Calculated properties

reaction SiH3CH3* → CH3* + SiH3* on Co/Si-terminated CoSi(100) precovered with 3.2 Me-amd per nm², 1.56 nm² cell, Me-amd: N,N'-dimethylacetamidinate by rev-vdW-DF2 (remark: not checked against measurements; it may split as it lands; the layer has a lower arrangement that the search missed) -> reaction energy E_rxn, non-interacting separate adsorbates -0.08 eV
bare, unpassivated (001) surface of the monoclinic polymorph of HfO2, surface Hf atom (bonded to 5 O, and to As of the adsorbate; 0.9 Å below the adsorbate-free surface's top heavy atom) beside intact adsorbed AsH3, surface coverage 0.95 nm⁻² by r2SCAN ΔSCF on r2SCAN+rVV10 geometries (remark: its lab check passed, but had no case like this; the surface is metastable, as it has a lower form; less sure for a transition metal in a compound) -> Hf 4f7/2 relative binding energy (substrate line set to zero) -0.04 eV, initial-state part of BE(Hf 4f7/2) − BE(substrate Hf 4f7/2) -0.11 eV, relaxation contribution to the Hf 4f7/2 chemical shift with respect to the substrate peak 0.07 eV
(10-10)-oriented AlN functionalized with a single NH2 at every surface Al site and a single H at every surface N site, reaction N-H* + Ti(OiPr)4 → N-Ti(OiPr)3* + iPrOH (first ligand exchange), lateral cell size 0.93 nm² by r2SCAN+rVV10 (remark: crowded by its periodic images) -> change in outward dipole moment per cell from the initial surface to the transition state -0.25 e Å
beta-CSi, Ir on the Si site, net magnetization 0 μB (q = +1), 1 μB (q = 0) by DD-r2SCAN (remark: such barriers missed their lab check, and real ones can be far lower) -> E_b (Marcus), electron capture, q = +1 0.07 eV
gaseous Ru(vtms)(CO)3, name: tricarbonyl(vinyltrimethylsilane)ruthenium by G0W0@ωB97X-D3(BJ)//ωB97X-D3(BJ) (remark: not checked against measurements) -> binding energy of occupied level 13 counted down from the HOMO, degenerate levels counted once 15.1 eV, binding energy of occupied level 14 counted down from the HOMO, degenerate levels counted once 15.4 eV, binding energy of occupied level 15 counted down from the HOMO, degenerate levels counted once 15.7 eV, binding energy of occupied level 16 counted down from the HOMO, degenerate levels counted once 16.0 eV, binding energy of occupied level 17 counted down from the HOMO, degenerate levels counted once 16.5 eV, binding energy of occupied level 18 counted down from the HOMO, degenerate levels counted once 18.8 eV
antipolar Pbca-Hf0.25Zr0.75O2 with 3.12% of the host cations replaced by germanium, fully relaxed, single Zr24Hf7GeO64 SQS by LDA (remark: not checked against measurements) -> calculated energy band gap (counting any defect levels) 3.41 eV
reaction Al(CH3CH(CH2)CH3)(Me-amd)* → Al(Me-amd)* + CH3CH(CH2)CH3* on Al-terminated NiAl(100), Me-amd: N,N'-dimethylacetamidinate by harmonic transition-state theory on RPBE//rev-vdW-DF2 -> log10 k_fwd (s⁻¹) at 200 °C -4.4, log10 k_fwd (s⁻¹) at 300 °C -1.3, log10 k_fwd (s⁻¹) at 400 °C 0.9, log10 of the reverse rate coefficient in s⁻¹ per surface site at 300 °C, for unit coverages of the reacting species -0.6
β-ZrF4(100) + 1 ZrF4 unit, reaction Zr(acnac)3* + F* → ZrF(acnac)3(g) (acnac = 4-iminopent-2-en-2-olate) at the added Zr atom (originally bonded to 6 F), A = 1.54 nm² per surface cell by ωB97M-V//r2SCAN+rVV10 (remark: not checked against measurements; a state may be metastable) -> desorption energy (E_des) of the etch product 3.57 eV
In-Ga-Zn oxide (amorphous, 2:1:1 metal atomic ratio), Ga atom (bonded to 4 O; 3.82 Å from the defect) at an O vacancy holding one H (charge -1; as H on metal; the missing O was bonded to 1 Ga and 2 Zn; nearest metals Zn at 1.6 Å, Ga at 1.6 Å, Zn at 2.6 Å, Zn at 2.7 Å and Zn at 3.4 Å) by LAK on r2SCAN geometries (remark: such values missed their lab check; a learned potential made the glass; it may ionize in a larger cell; metals trap two of the electrons, and in HSE06 such forms are almost never as stable as charge +1) -> quadrupole interaction constant C_Q of the ⁷¹Ga nucleus -12.7 MHz
HfZrO4 (space group Pc), F on O's site next to N on O's site, polar orthorhombic phase, Hf and Zr in alternate (001) planes, charge -1, spin 1/2, on the O site with 1 Hf and 2 Zr at a mean 2.11 Å and the O site with 2 Hf and 2 Zr at a mean 2.19 Å, about C1 symmetry, nucleus: Zr with 7 O at 2.08 to 2.21 Å, 3.31 Å from the atom with the most spin by r2SCAN on HSE06 geometries (remark: hardly checked against measurements for such a metal; the orbital term is left out, and may be large; the isotropic part lacks core polarization; in a test radical the isotropic part was over 25% off the all-electron value) -> ⁹¹Zr anisotropic hyperfine coupling constant b (A∥ = a + 2b) -3.75 MHz
(Na, Nb) co-substituted perovskite BaTiO3 (4 Na on Ba sites and 4 Nb on Ti sites per 8 formula units), one SQS cell, fully relaxed to zero stress, Cc symmetry, pseudocubic axes with a ≤ b ≤ c, single domain at 0 K, constant strain by r2SCAN+rVV10 with PBEsol's Born charges and ε∞ (remark: this method missed its lab check; a very soft mode makes the permittivity uncertain along one axis; the cell is polar, so this may be a frozen ferroelectric's response; its force constants are noisier than usual) -> static relative permittivity ε_r (lowest principal value) 49.1, middle eigenvalue of the static dielectric tensor 71.0, maximum static dielectric eigenvalue ε_max 137
amorphous Ga-Zn mixed oxide with a molar Ga-to-Zn ratio of 1:1, O atom (bonded to 2 Ga and 1 Zn; to 2 Ga and 2 Zn without the defect; 3.04 Å from the defect) at an O vacancy (charge +2; the missing O was bonded to 2 Ga and 1 Zn; nearest metals Zn at 2.5 Å, Ga at 2.9 Å, Ga at 2.9 Å, Zn at 2.9 Å and Ga at 3.1 Å) by r²SCAN (remark: not checked against measurements; a learned potential made the glass; includes a lasting rearrangement of the glass; without the cell's charged background, about 0.2 eV higher per unit of positive charge; with the core hole its sign may differ) -> initial-state ΔBE(O 1s) vs. the O mean in the defect-free film 0.65 eV, initial-state O 1s core-level binding energy shift relative to the same atom in the defect-free structure -0.41 eV
unsupported 6-cation-layer (001) slab cleaved from ferroelectric o-Hf0.5Zr0.5O2 (Pca21), polar c axis, alternate Hf and Zr layers, 1 × 2 in-plane cell, OH⁻/H⁺ passivation (2 of each, OH⁻ on the positive face, H⁺ on the negative face), 2 In-for-Hf substitution and 1 O vacancy per 53 Å² cell, dopants in the outermost cation plane at the negative face by r2SCAN+rVV10 (remark: not checked against measurements; includes a lasting rearrangement of the host; sensitive to the arrangement of H; the k-mesh can miss a band edge) -> ionization energy at the positive polar face 6.60 eV, ionization energy (IE) at the face with negative polarization charge 5.68 eV, electron affinity E_vac − E_C on the side with positive bound polarization charge 3.50 eV, E_vac − E_CBM at the negative polar face 2.58 eV, calculated energy band gap (counting any surface states) 3.10 eV
cubic AlSc (space group Pm-3m, cubic), vacancy-mediated Cr diffusion, substitutional on the Al site, paired with V_Al by optB86b-vdW on r2SCAN geometries (remark: the same calculation in r2SCAN missed its lab check; the whole cell distorts, so it may depend on the cell's size; an upper bound) -> diffusion activation energy at constant vacancy concentration 2.63 eV
decomposition of surface-bound MoOCl3 to surface-bound MoOCl2 and Cl on Mo(110) with 14.3 coadsorbed Al atoms per nm², lateral cell area: 1.12 nm² by optB88-vdW//rev-vdW-DF2 (remark: the same calculation in rev-vdW-DF2 missed its lab check on clean surfaces' barriers; it may split as it lands) -> transition-state energy relative to the adsorbed reactant 0.08 eV
AbC/BcA-stacked ZrSSe over ZrSe2 (S, Zr and Se planes from the bottom up), stacking notation starts at the bottom, capitals mark anions, common in-plane lattice imposed on the layers by rev-vdW-DF2 (remark: not checked against measurements) -> electrostatic potential jump from the vacuum below to the vacuum above -98.7 mV, rigid-layer shear mode frequency 9.9 cm^-1, out-of-plane rigid-layer mode frequency 32.3 cm^-1